Simulation summary

Calculations on an extra Sb atom in OSG (SiCOH) with a CH3:Si ratio of 1:3 (charge 0, mean over cells) with r2SCAN+rVV10 on r2SCAN geometries (remark: not checked against measurements; the glass is a bond-switching model) yield a migration barrier over 10 Å from the lowest-energy site of 2.21 eV.